compound; symmetry; system; theory; result
Cu₃Sb₄Y₃; I-43d; substitutional Bi impurity at the Sb site, site fraction 1/16; HSE06; "theoretical widest gap near the Fermi level 0.642 eV; theoretical gap between filled and empty levels 0.642 eV"
Li2SrSiO4; I-42m; neutral Sr vacancy, 32-atom cell; DD-RSH-CAM; "theoretical widest gap near the Fermi level 5.248 eV; theoretical gap between filled and empty levels 2.679 eV; net spin moment of the cell 2 μB; largest spin moment on one atom 0.461 μB"